When a neutral W interstitial in WTi2SnS8 (C2/m) (36-atom cell, from the pure elements) is calculated with r²SCAN, the formation energy is 0.84 eV.
We ran r²SCAN on a neutral Zr antisite on the Sn site in Zr$_6$MnSn$_2$ (P$\bar{6}$2m, hexagonal) (27-atom cell, from the pure elements) and found that its formation energy is 1.93 eV.